With ωB97M-V/SMD//B3LYP-D4 with no outer waters, we obtain for the aqueous conversion of [HfF4(H2O)2] (octahedral, singlet) to [HfF4(H2O)4] (dodecahedral, singlet) (balanced by liquid water) (remark: not checked against measurements) a standard Gibbs free energy change at 25 °C of 26.5 kJ/mol.